DFT-r2SCAN gives Rh2Pd5Au6Hg2Cd12 (space group C2/m, #12) a mass density of 12.60 g/cc, a decomposition energy (negative if stable) of 22 meV atom⁻¹, a cohesive energy of the solid of 2.71 eV per atom and a DOS at EF of 0.29 per eV per atom.
DFT-r2SCAN gives YBi3O6 (space group Ia-3, #206) a mass density of 8.16 g/cc, a decomposition energy (negative if stable) of 101 meV atom⁻¹ and a cohesive energy of the solid of 4.65 eV per atom.
r2SCAN+D3 predicts that OsI3 (osmium triiodide) (space group P63/mcm, #193) has a mass density of 7.19 g/cc and a DOS at EF of 0.84 per eV per atom.
DFT-r2SCAN predicts that YNiIn2 (space group Cmcm, #63) has a mass density of 7.58 g/cc, a decomposition energy (negative if stable) of -19 meV atom⁻¹, a cohesive energy of the solid of 3.92 eV per atom and a DOS at EF of 0.35 per eV per atom.
r2SCAN+rVV10 predicts that KHg2AlTe4 (space group I-42m, #121) has a mass density of 6.02 g/cc, a decomposition energy (negative if stable) of 93 meV atom⁻¹, a cohesive energy of the solid of 2.47 eV per atom and a DOS at EF of 0.02 per eV per atom.
DFT-r2SCAN gives NaCl-type neptunium nitride a mass density of 13.63 g/cc and a cohesive energy of the solid of 6.13 eV per atom. Experiment gives NpN (Fm-3m) a density of 14.19 g/cm³ (cubic).
DFT-r2SCAN predicts that Ca2ZnSn (space group Fm-3m, #225) has a mass density of 4.13 g/cc, a decomposition energy (negative if stable) of 65 meV atom⁻¹, a cohesive energy of the solid of 2.78 eV per atom and a DOS at EF of 0.18 per eV per atom.
DFT-r2SCAN gives Sm9Fe8Ge12O48 (space group C2, #5) a mass density of 5.93 g/cc, a decomposition energy (negative if stable) of 34 meV atom⁻¹ and a DOS at EF of 0.34 per eV per atom.
DFT-r2SCAN gives NiRuAl2 (space group Fm-3m, #225) a mass density of 7.11 g/cc, a decomposition energy (negative if stable) of 45 meV atom⁻¹, a cohesive energy of the solid of 5.27 eV per atom and a DOS at EF of 0.40 per eV per atom.
DFT-r2SCAN predicts that NaLi4Mg4Zn5BeAl5Te20 (space group P1, #1) has a mass density of 4.33 g/cc, a decomposition energy (negative if stable) of 25 meV atom⁻¹ and a cohesive energy of the solid of 3.00 eV per atom.
DFT-r2SCAN predicts that ZrCoP (space group P-62m) has a mass density of 7.16 g/cc, a decomposition energy (negative if stable) of 93 meV atom⁻¹, a cohesive energy of the solid of 5.65 eV per atom and a DOS at EF of 0.32 per eV per atom.
DFT (LDA) predicts that ZrPt27Au17B6 (space group P3m1) has a mass density of 19.50 g/cc, a decomposition energy (negative if stable) of 53 meV atom⁻¹ and a DOS at EF of 0.40 per eV per atom.